ωB97M-V//ωB97X-D3(BJ) run on gas-phase dissociative electron attachment e⁻ + Cu(hfac) → Cu + hfac⁻, hfac: hexafluoroacetylacetonato (remark: not checked against measurements) finished: thermochemical threshold at 0 K = -0.23 eV
ωB97M-V//ωB97X-D3(BJ) run on fragmentation of an isolated C2F3 molecule into CF2⁻ and CF upon electron attachment, parent molecule: trifluorovinyl radical (remark: not checked against measurements) finished: thermochemical threshold at 0 K = 2.52 eV